compound, system, method, remark, V(r = 1.6 Å) [eV], V(r = 1.8 Å) [eV], V(r = 2 Å) [eV], V(r = 2.2 Å) [eV], V(r = 2.4 Å) [eV]
single gas-phase pair of neutral Mg and Fe atoms, "lowest electronic state found, relative to the separated-atom limit", scalar-relativistic LDA, not checked against measurements, 3.878, 1.367, -0.040, -0.664, -0.856